Simulation summary

crystal	symmetry	case	method	surface energy per unit area [J/m²]
AgCu₃ (100)	P4/nmm	film thickness 8.2 Å	PET-OMAD-S (machine-learned potential)	1.6